At the r²SCAN level, cubic Laves phase CaNi2 shows a bulk modulus of 101 GPa.

At the r²SCAN level, NiPt3Zn4 (I4/mmm, No. 139) shows a bulk modulus of 189 GPa.

According to r²SCAN, LiGaGeO4 (R3, No. 146) has a bulk modulus of 91 GPa.

At the r²SCAN level, ordered Cu2Se2.5S0.5 (Pmmn, No. 59) shows a bulk modulus of 72 GPa.

According to r²SCAN, NaLa4As2Te3 (R-3m) has a bulk modulus of 45 GPa.

At the r²SCAN level, Mg3Ni3Al2 (P4/mmm, No. 123) shows a bulk modulus of 85 GPa.

According to r²SCAN+rVV10, ordered Na0.75Li0.25CO2 (P1, No. 1) has a bulk modulus of 41 GPa.

At the r²SCAN level, BOF (Pca21) shows a bulk modulus of 35 GPa.